We ran MACE-MPA-0 (machine-learned potential) on SrPd2AsP (space group I4mm) and found that its shear modulus (Hill average) is 29.42 GPa, its Young's modulus (Hill average) is 78.84 GPa, its elastic constant C11 is 132.6 GPa, its elastic constant C12 is 33.87 GPa, its elastic constant C13 is 72.91 GPa and its elastic constant C33 is 120.3 GPa.
When CrMoN2 (space group P3m1) (superlattice with a 2 + 2 repeat) is calculated with SevenNet-0 (machine-learned potential), the shear modulus (Hill average) is 65.75 GPa, the Young's modulus (Hill average) is 184.2 GPa and the highest zone-centre vibration of the computed cell is 632.6 cm⁻¹.
When Ta3Nb3As2P4 (space group Pmm2) (superlattice with a 2 + 2 repeat) is calculated with SevenNet-0 (machine-learned potential), the shear modulus (Hill average) is 61.13 GPa, the Young's modulus (Hill average) is 163.8 GPa, the Poisson's ratio (Hill average) is 0.340, the longitudinal speed of sound in a polycrystal is 5.277 km/s, the transverse speed of sound in a polycrystal is 2.599 km/s and the elastic Debye temperature is 339.6 K.
We ran GFN1-xTB (tight binding) on ordered AlAs0.5P0.5 (space group P3m1) (superlattice with a 3 + 3 repeat) and found that its shear modulus (Hill average) is 32.46 GPa, its Young's modulus (Hill average) is 84.12 GPa, its Poisson's ratio (Hill average) is 0.296, its Vickers hardness (empirical estimate) is 4.902 GPa, its longitudinal speed of sound in a polycrystal is 6.021 km/s and its transverse speed of sound in a polycrystal is 3.243 km/s.
We ran EAM (force field) on CoPtPdNi (space group Pmmm) and found that its shear modulus (Hill average) is 59.47 GPa, its Young's modulus (Hill average) is 163.0 GPa and its highest zone-centre vibration of the computed cell is 258.3 cm⁻¹.
When Co3Ni3N2 (space group P321) (superlattice with a 1 + 1 repeat) is calculated with MACE-MPA-0 (machine-learned potential), the shear modulus (Hill average) is 65.28 GPa, the Young's modulus (Hill average) is 175.1 GPa, the highest zone-centre vibration of the computed cell is 444.0 cm⁻¹, the Poisson's ratio (Hill average) is 0.341, the longitudinal speed of sound in a polycrystal is 5.687 km/s and the transverse speed of sound in a polycrystal is 2.794 km/s.
We ran SevenNet-l3i5 (machine-learned potential) on HfV2TiSi8 (space group Amm2) and found that its shear modulus (Hill average) is 59.53 GPa, its Young's modulus (Hill average) is 158.8 GPa and its highest zone-centre vibration of the computed cell is 462.1 cm⁻¹.
When AlInGa2N2As2 (space group Pmm2) (superlattice with a 1 + 1 repeat) is calculated with MACE-MPA-0 (machine-learned potential) (remark: doubtful: it relaxed to a cell whose proportions differ from the given one's by over 8%), the shear modulus (Hill average) is 24.32 GPa and the Young's modulus (Hill average) is 66.32 GPa.
We ran MACE-MPA-0 (machine-learned potential) on Ru4Ir2CoNi (space group Pmmn) (superlattice with a 2 + 2 repeat) and found that its shear modulus (Hill average) is 178.9 GPa and its Young's modulus (Hill average) is 450.6 GPa.
We ran PET-OMat-S (machine-learned potential) on CoNiSi2Ge2 (space group P4/mmm) (superlattice with a 2 + 2 repeat) and found that its shear modulus (Hill average) is 41.33 GPa, its Young's modulus (Hill average) is 112.5 GPa, its elastic constant C11 is 194.3 GPa, its elastic constant C12 is 102.8 GPa, its elastic constant C13 is 108.3 GPa and its elastic constant C33 is 184.8 GPa.
When AgAuYTlO4 (space group P-6m2) (superlattice with a 2 + 2 repeat) is calculated with SevenNet-0 (machine-learned potential), the shear modulus (Hill average) is 19.52 GPa, the Young's modulus (Hill average) is 54.80 GPa, the elastic constant C11 is 124.2 GPa, the elastic constant C12 is 61.81 GPa, the elastic constant C13 is 75.50 GPa and the elastic constant C33 is 214.5 GPa.
When CaPbCl4 (space group R-3m) (superlattice with a 1 + 1 repeat) is calculated with SevenNet-l3i5 (machine-learned potential), the shear modulus (Hill average) is 9.86 GPa, the Young's modulus (Hill average) is 27.28 GPa, the Poisson's ratio (Hill average) is 0.384, the longitudinal speed of sound in a polycrystal is 3.659 km/s, the transverse speed of sound in a polycrystal is 1.590 km/s and the elastic Debye temperature is 176.9 K.